DFT results

At the r2SCAN+rVV10 level, the etch step (*O)3SiF + COF2(g) → (*O)2SiF2 + *OCOF (COF2 breaking the Si-O back bond) on amorphous SiO2 with 4.1 F per nm² (at the Si that starts bonded to F at 1.56, O at 1.61, O at 1.62 and O at 1.64 Å, whose 1.64 Å bond breaks, 1.45 nm² cell) (remark: this method missed its lab check on barriers; one patch of a glass that a learned potential made; one site of one small amorphous model; the surface is metastable, as it has a lower form) shows an activation energy Ea with respect to the adsorbed reactant state of 1.78 eV, a barrier height relative to the separated reactants of 1.37 eV, an activation energy of the reverse reaction of 3.04 eV and an overall energy barrier (largest rise from any state to a later one) of 1.78 eV.
At the HSE06-D3(BJ)//r2SCAN+rVV10 with a ωB97M-V cluster correction level, the etch step (*Ge)SiBr3 + HCl(g) → *GeH + SiBr3Cl(g) (HCl breaking the last Si-Ge back bond) on Ge(111):H (1 H per top Ge) (cell area 1.25 nm²) (remark: r2SCAN+rVV10 missed its lab check on barriers) shows an activation energy Ea with respect to the adsorbed reactant state of 2.40 eV, a barrier height relative to the separated reactants of 2.17 eV, a ΔE‡_rev (adsorbed products → TS) of 2.67 eV and a ΔE_overall (maximum of later-state minus earlier-state energy, incl. desorption) of 2.40 eV.
At the ωB97M-V//r2SCAN+rVV10 level, the ligand transfer F* + Hacac → acac* + HF, which hands acac to a top Si atom (originally bonded to 3 N and 1 F) on β-Si3N4(0001) slab whose surface carries 6.0 F atoms and 6.0 NH species per nm² (1.50 nm² supercell) (remark: r2SCAN+rVV10 missed its lab check on barriers) shows an energy barrier from the adsorbed state of 2.06 eV, a TS energy relative to separated reactants of 1.48 eV, a barrier for the reverse step, starting from the adsorbed products of 1.26 eV and a max_(i<j) (Ej − Ei) along the reaction path, including desorption of 2.06 eV.
At the HSE06-D3(BJ)//r2SCAN+rVV10 level, the etch step (*O)(*Si)(*SiH)SiH + HCl(g) → (*O)(*SiH)SiHCl + *SiH (HCl breaking the Si-Si back bond; O inserted in one of its back bonds) on H/Si(100)-(2×1) with H-Si-Si-H dimers (cell area 1.18 nm²) (remark: r2SCAN+rVV10 missed its lab check on barriers) shows an activation energy Ea with respect to the adsorbed reactant state of 1.74 eV.
According to HSE06-D3(BJ)//r2SCAN+rVV10, the reaction O-H* + (O)2SiCl2* → (O)3SiCl* + HCl (later ligand exchange; following O-H* + SiCl4 → O-SiCl3* + HCl and then O-H* + O-SiCl3* → (O)2SiCl2* + HCl; the grafted Si is bonded to two O of the surface) on hydroxylated α-Al2O3 (0001) with a bridging OH density of 15.3 nm⁻² (cell area 1.37 nm²) (remark: r2SCAN+rVV10 missed its lab check on barriers) has an energy barrier of 0.39 eV, a ΔE‡_rev (adsorbed products → TS) of 0.22 eV and an effective activation barrier E_eff (maximum height of any state above any preceding state, desorption included) of 0.65 eV.
According to HSE06-D3(BJ)//r2SCAN+rVV10, the reaction BCl2* → BCl* + Cl* (decomposition of an adsorbed fragment; the group's Cl moves to a surface Si atom that is two bonds from its site, and its B atom bonds to a surface Ge atom that is two bonds from its site) at the two atoms of one dimer (Si-BCl2 and Si-Cl) on otherwise bare Si0.5Ge0.5(001)-2×1 surface, biaxially strained by −2.0% to match the in-plane lattice of Si (2.36 nm² supercell) (remark: r2SCAN+rVV10 missed its lab check on barriers; a state with two lone dangling bonds may have a lower, spin-polarized form; may be too high, as neighbouring dimers tilt alike at a saddle; one random arrangement of the alloy; the saddle covers only part of the step) has a reaction barrier of 0.91 eV.
According to r2SCAN+rVV10, the reaction O-H* + O-Zr(NEtMe)3* → (O)2Zr(NEtMe)2* + HNEtMe (later ligand exchange; following O-H* + Zr(NEtMe)4 → O-Zr(NEtMe)3* + HNEtMe; the grafted Zr is bonded to one O and one OH of the surface) on hydroxyl-terminated hexagonal La2O3(0001) with a surface OH density of 10.0 nm⁻² (1.20 nm² supercell) (remark: this method missed its lab check on barriers) has a reaction barrier of 0.24 eV, a ΔE‡_rev (adsorbed products) of 0.78 eV and a ΔE‡_overall, largest rise from any state to a subsequent one, desorption step included of 0.85 eV.
According to r2SCAN+rVV10, the reaction C(CH3)3* → H* + CH2C(CH3)2(g) (β-hydride elimination; the group's β H atom goes to the As atom that bore the alkyl) at two atoms of one trimer (As-C(CH3)3 and bare As) on otherwise clean GaAs(111)B-2×2 (1.66 nm² supercell) (remark: not checked against measurements; other bonds change too) has a forward barrier from the beginning of the reaction path of 1.31 eV and a ΔE‡_rev (adsorbed products) of 0.48 eV.